DFT results

Calculations on the (001) surface of Ag3GeTe4 in I-42m with r2SCAN yield an E_ads(H) from r2SCAN of 0.00 eV, an E_ads of OOH (r2SCAN) of 4.05 eV and an E_ads(H) − E_ads(OOH) (r²SCAN) of -4.05 eV.
Calculations on the (001) surface of Sc5GaS4 in I4/m with RPBE (remark: on (001), N next to Sc, H to Ga and Sc) yield an Ea(NH3(g) dissociative adsorption, RPBE) of 0.46 eV, a dissociation barrier of adsorbed NH3 (RPBE) of 1.06 eV, a RPBE transition-state energy for NH3 dissociation of 0.46 eV and a RPBE dissociative adsorption energy of NH3 (adjacent fragments) of -0.27 eV.
With r2SCAN+rVV10, we obtain for Ga6RbGe in P-3m1, #164 an atomic volume of 25.6 A^3/atom.
With rev-vdW-DF2, we obtain for Cu3Ga7Al4N4H12Te2Se16 in C2, #5 a calculated band-gap energy of 0.38 eV.
With r2SCAN, we obtain for Sn2Ca3O7 in Amm2, #38 a net spin moment of 0.00 μB/atom.
Calculations on the TaAcO4(100) surface in P21/c, #14 with r2SCAN (remark: perhaps lowered by a distortion) yield an E_surf of 0.63 J/m^2.
With r2SCAN, we obtain for the (101) surface of CaLaAlO4 in I4mm an E_surf of 1.47 J/m^2.
Calculations on the MnLaSi(001) surface in P4/nmm, #129 with r2SCAN yield an E_surf of 0.62 J/m^2.
With r2SCAN+rVV10, we obtain for the Zn2Hg2Se3S(012) surface in Pc, #7 an E_surf of 0.40 J/m^2.
With HSE06, we obtain for BaSrSF2 in I4mm a calculated smallest direct gap of 4.38 eV.
Calculations on the Ti16Ge5N12(0001) surface in P-6m2, #187 with r2SCAN (remark: on (0001), next to Ge) yield a dissociative adsorption barrier of gas-phase H2O (r2SCAN) of 0.44 eV, an activation barrier Ea for H2O(ads) dissociation calculated with the r2SCAN functional of 0.55 eV, a r2SCAN saddle-point energy for H2O dissociation of 0.44 eV and a r2SCAN dissociative adsorption energy of H2O (adjacent fragments) of -0.48 eV.
Calculations on Hg2Ti in I4/mmm, #139 with r2SCAN yield a net spin moment of 0.00 μB/atom.
With r2SCAN+rVV10, we obtain for CrMg3N4 in I-42m, #121 an atomic volume of 11.9 A^3/atom.
With r2SCAN+rVV10, we obtain for niobium(II) sulfide in P4/nmm, #129 a shear elastic modulus of 67 GPa and an elastic modulus of 175 GPa.
With PBEsol, we obtain for BeCo3U2 in P63/mmc, #194 a shear elastic modulus of 81 GPa and an elastic modulus of 214 GPa.
Calculations on Cu2CoFe3 in Pmma, #51 with r2SCAN yield a calculated band-gap energy of 0.00 eV.